Calculated properties

InGaZnO₄ (amorphous), Ga atom (neighbours O at 1.79, 1.85 and 1.86 Å; H at 1.61 Å; nearest metal Zn at 2.97 Å; 1.61 Å from the defect) at an O vacancy holding one H (charge +1; as H on metal; the missing O was bonded to 2 Ga and 1 Zn; nearest metals Ga at 1.8 Å, Zn at 2.0 Å, Ga at 2.8 Å, In at 2.9 Å and In at 3.4 Å)
functional: HSE06 on r2SCAN geometries
remark: such values missed their lab check; a learned potential made the glass; includes a lasting rearrangement of the glass
quadrupole coupling C_Q of ⁷¹Ga: -13.7 MHz
field-gradient asymmetry η: 0.08

amorphous Ga2O3, Ga atom (bonded to 4 O; 2.87 Å from the defect) at interstitial H (charge -1; as H on metal; nearest metals Ga at 1.6 Å, Ga at 2.4 Å, Ga at 2.6 Å, Ga at 2.9 Å and Ga at 2.9 Å)
functional: DFT (r2SCAN)
remark: such values missed their lab check; a learned potential made the glass; the structure isn't a minimum in HSE06; usually not the lowest form at this charge
quadrupole coupling C_Q of ⁷¹Ga: 17.6 MHz
field-gradient asymmetry η: 0.76